First-principles data

- O interstitial in amorphous InGaZnO₄, at a site where it rests at charge 0 as a peroxide ion, with O bonded to Ga at 1.95 Å, Ga at 2.16 Å, and O bonded to Zn at 1.99 Å, Ga at 2.03 Å: DD-PBE0 (remark: a learned potential made the glass; not checked against measurements, and a related check on crystals missed; one site in one model; includes a lasting rearrangement of the glass) (0/2−) charge transition level below the CBM 0.92 eV, (0/2−) charge transition level above the VBM 2.68 eV